Task: estimate the DFT-PBEsol result for Heusler AlCu$_2$Ti.
Answer: B$_0$ 148 GPa

Q: What does DFT-PBEsol give for K2ScH5 [P4/mmm]?
A: The B$_0$ is 16 GPa.

Task: estimate the SevenNet-l3i5 (machine-learned potential) result for Ag$_2$AlCa$_2$Sn$_3$ [Cm] (pressurized to 0.5 GPa).
Answer: B$_0$ 53 GPa

Task: estimate the EAM (force field) result for CoTa [R$\bar{3}$m] (remark: doubtful: it relaxed to a cell whose proportions differ from the given one's by over 8%).
Answer: B$_0$ 192 GPa

Q: What does PET-OMat-S (machine-learned potential) give for AlCdPt$_6$ [P4/mmm]?
A: The B$_0$ is 193 GPa.

Q: What does DFT-PBEsol give for ordered Li$_{0.5}$Na$_{0.5}$BiS$_2$ [P2/m] (using the LiNaBi$_2$Se$_4$ cell parameters)?
A: The B$_0$ is 25 GPa.

Q: What does DFT-PBEsol give for AuBaCu$_2$ [R$\bar{3}$m]?
A: The B$_0$ is 61 GPa.

Task: estimate the PET-MAD-S 1.6 (machine-learned potential) result for Al$_4$As$_{10}$Ga$_2$InSc$_3$ [C2].
Answer: B$_0$ 63 GPa

Task: estimate the DFT-PBEsol result for A15 AuTa$_3$.
Answer: B$_0$ 221 GPa

Q: What does DFT-PBEsol give for AlNi$_4$Ti$_2$Zn [P$\bar{3}$m1]?
A: The B$_0$ is 170 GPa.

Task: estimate the PET-OMat-S (machine-learned potential) result for AlGeTa [Cmcm].
Answer: B$_0$ 140 GPa

Q: What does DFT-PBEsol give for ordered In$_{0.25}$Ga$_{0.75}$N [Pmm2]?
A: The B$_0$ is 172 GPa.

Task: estimate the SevenNet-l3i5+D3(BJ) (machine-learned potential) result for GeMg$_2$Te$_4$ [I$\bar{4}$2m] (using the Mg$_2$SiTe$_4$ cell parameters).
Answer: B$_0$ 26 GPa

Q: What does PET-OMat-S (machine-learned potential) give for Ag$_3$Ta [P$\bar{6}$m2]?
A: The B$_0$ is 109 GPa.

Task: estimate the DFT-PBEsol result for Cs2O [R-3m] (on the lattice of Rb2O).
Answer: B$_0$ 14 GPa

Task: estimate the DFT-r2SCAN result for AuCrRh$_6$ [P4/mmm].
Answer: B$_0$ 235 GPa

Q: What does DFT-PBEsol give for Hf$_2$S$_8$SiZr [P$\bar{4}$2m]?
A: The B$_0$ is 113 GPa.

Task: estimate the DFT-r2SCAN result for Ag$_7$Cu [C2/m].
Answer: B$_0$ 108 GPa

Task: estimate the PET-OMat-S (machine-learned potential) result for CoFe$_3$Pt$_4$ [I4/mmm] (remark: not the ground state).
Answer: B$_0$ 172 GPa

Q: What does EAM (force field) give for Fe3Co2PdNi6 [Pm]?
A: The B$_0$ is 154 GPa.

Task: estimate the DFT-HSE06 result for CuF$_6$Ta [P4$_2$/mcm].
Answer: B$_0$ 35 GPa

Task: estimate the PET-OMAD-S (machine-learned potential) result for MnP-type GePd [Pnma].
Answer: B$_0$ 135 GPa

Q: What does PET-MAD-S 1.6 (machine-learned potential) give for MgPd$_2$Ti [Cmmm]?
A: The B$_0$ is 108 GPa.

Q: What does SevenNet-0 (machine-learned potential) give for Mn$_8$NbRu$_3$ [P3m1]?
A: The B$_0$ is 229 GPa.